Calculated properties

formula; space group; case; functional; surface energy σ [J/m2]
zinc blende scandium(III) nitride(110); -; 6.8 Å thick film; PET-OMat-S (machine-learned potential); 1.51
MgZr2TiBi2; Immm; (100) surface, 4.2 Å film; PET-OMat-S (machine-learned potential); 0.89